Calculated properties

r2SCAN+rVV10 predicts that C₁₈H₁₈O₆Zn (space group No. 5) has a dE_g/dP of -77.2 meV/GPa, a theoretical ∂Eg/∂(ln V) of 1.09 eV, a theoretical slope of the minimum direct gap vs. ln(V/V0) of 0.97 eV and a K of 14.2 GPa.
r2SCAN gives BrIn₅S₅ (space group No. 31) a dE_g/dP of -82.3 meV/GPa, a theoretical ∂Eg/∂(ln V) of 2.90 eV and a K of 35.3 GPa.
r2SCAN gives Ag₅F₂O₄P (space group No. 38) a dE_g/dP of 13.8 meV/GPa, a theoretical ∂Eg/∂(ln V) of -0.98 eV, a theoretical slope of the minimum direct gap vs. ln(V/V0) of 0.53 eV and a K of 71.1 GPa.
r2SCAN+rVV10 predicts that AuO₄V (space group No. 9) has a dE_g/dP of -17.2 meV/GPa, a theoretical ∂Eg/∂(ln V) of 0.39 eV, a theoretical slope of the minimum direct gap vs. ln(V/V0) of 0.68 eV and a K of 22.6 GPa.
r2SCAN+rVV10 predicts that DyS₂Tl (space group No. 166) (remark: 4f levels left out) has a dE_g/dP of -12.9 meV/GPa, a theoretical ∂Eg/∂(ln V) of 0.69 eV, a theoretical slope of the minimum direct gap vs. ln(V/V0) of 4.78 eV and a K of 53.4 GPa.
r2SCAN predicts that AgCrTiS4 (space group Cm) has a dE_g/dP of -33.6 meV/GPa, a theoretical ∂Eg/∂(ln V) of 1.93 eV, a theoretical slope of the minimum direct gap vs. ln(V/V0) of 1.62 eV, a logarithmic volume derivative of the magnetic moment of 0.20 and a K of 57.6 GPa.
r2SCAN+rVV10 gives CdMg₂Se₅Zn₂ (space group No. 44) a dE_g/dP of 56.0 meV/GPa, a theoretical ∂Eg/∂(ln V) of -3.22 eV, a theoretical slope of the minimum direct gap vs. ln(V/V0) of -3.28 eV and a K of 57.5 GPa.
r2SCAN+rVV10 gives F₈O₂SbTc (space group No. 14) a dE_g/dP of 25.4 meV/GPa, a theoretical ∂Eg/∂(ln V) of -0.49 eV, a theoretical slope of the minimum direct gap vs. ln(V/V0) of -0.48 eV and a K of 19.4 GPa.
r2SCAN+rVV10 predicts that BiNbF10 (space group P-1) has a dE_g/dP of -55.1 meV/GPa, a theoretical ∂Eg/∂(ln V) of 0.84 eV, a theoretical slope of the minimum direct gap vs. ln(V/V0) of 0.85 eV and a K of 15.2 GPa.
r2SCAN+rVV10 predicts that C₅H₈AgBrN₂ (space group No. 15) has a dE_g/dP of 25.8 meV/GPa, a theoretical ∂Eg/∂(ln V) of -0.33 eV, a theoretical slope of the minimum direct gap vs. ln(V/V0) of -0.33 eV and a K of 13.0 GPa.
r2SCAN+rVV10 predicts that Ba₃OSb₄ (space group No. 14) has a dE_g/dP of -8.3 meV/GPa, a theoretical ∂Eg/∂(ln V) of 0.24 eV, a theoretical slope of the minimum direct gap vs. ln(V/V0) of 0.77 eV and a K of 29.4 GPa.
r2SCAN+U gives NiTiTeO6 (space group P-31c) a dE_g/dP of -1.9 meV/GPa, a theoretical ∂Eg/∂(ln V) of 0.27 eV, a theoretical slope of the minimum direct gap vs. ln(V/V0) of -0.23 eV, a logarithmic volume derivative of the magnetic moment of 0.00 and a K of 142 GPa.
r2SCAN+rVV10 predicts that GaGeSe (space group No. 166) has a dE_g/dP of -27.9 meV/GPa, a theoretical ∂Eg/∂(ln V) of 0.95 eV, a theoretical slope of the minimum direct gap vs. ln(V/V0) of 0.95 eV and a K of 33.9 GPa.
r2SCAN predicts that CaO₆Ta₂ (space group No. 136) has a dE_g/dP of 23.5 meV/GPa, a theoretical ∂Eg/∂(ln V) of -4.46 eV, a theoretical slope of the minimum direct gap vs. ln(V/V0) of -4.46 eV and a K of 189 GPa.
r2SCAN+rVV10 gives C₁₆H₈Cl₂N₂O₂S₂ (space group No. 2) a dE_g/dP of -136 meV/GPa, a theoretical ∂Eg/∂(ln V) of 1.96 eV, a theoretical slope of the minimum direct gap vs. ln(V/V0) of 1.96 eV and a K of 14.4 GPa.
r2SCAN predicts that Rb2Li2SiO4 (space group P-1) has a dE_g/dP of 132 meV/GPa, a theoretical ∂Eg/∂(ln V) of -6.64 eV, a theoretical slope of the minimum direct gap vs. ln(V/V0) of -6.62 eV and a K of 50.1 GPa.